First-principles data

compound	symmetry	case	method	remark	surface energy [J/m2]
AuSn2	C2/c	(001) surface, 8.6 Å film	r2SCAN+SOC	doubtful: it includes the strain energy of another functional's geometry	0.57
delta-TiH2(111) slab	Fm-3m	7.6 Å thick layer	r²SCAN	-	1.34